- Al₅Cu₄Mn (space group #123), keeping the MnCu₄Zn₅ lattice: PBEsol (remark: doubtful) spin polarization P close to the Fermi level -21.53 %, magnetocrystalline anisotropy energy (positive for an easy axis) 0.031 meV per atom, magnetocrystalline anisotropy energy per unit volume (positive values favor an easy axis) 0.404 MJ/m³
- CoFe₂LuC (space group #123): r2SCAN spin polarization P close to the Fermi level -53.96 %, max. atomic spin moment ms 2.506 μB